Within DFT (r2SCAN), PdS₂V (#187) is found to have a shear modulus of 55.5 GPa, an elastic modulus of 144 GPa, a Poisson's ratio ν of 0.30, a ρ_calc of 5.78 g/cm^3, a bulk modulus of 106 GPa and a Ranganathan–Ostoja-Starzewski anisotropy index of 2.0.

Within DFT (r2SCAN), NaCm(SeO₄)₂ (#2) is found to have a mean atomic volume of 13.9 Å³ per atom.